Formula, Symmetry, Method, Mean Bader basin volume (Ce) [Å³], Mean Bader basin volume (Nd) [Å³], Mean Bader basin volume (Sm) [Å³], Mean Bader basin volume (N) [Å³]
Ce3Nd4SmN8, "R-3m, rhombohedral", DFT-r2SCAN, 17.8, 17.9, 16.5, 15.6